{"compound": "ilmenite nickel titanium trioxide", "system": "point defect Sc_Ni, doped with 12.5% scandium", "method": "DFT (LDA)", "remark": "not the ground state", "M_tot per cell [Bohr magnetons]": 13, "highest spin magnetic moment among all atomic sites [Bohr magnetons]": 1.448}
{"compound": "Ga1 O6 Sc3", "space_group": "Cmc2_1", "system": "point defect V_Ga^0, supercell size: 40 atoms", "method": "DFT (LDA)", "M_tot per cell [Bohr magnetons]": 3, "highest spin magnetic moment among all atomic sites [Bohr magnetons]": 0.720}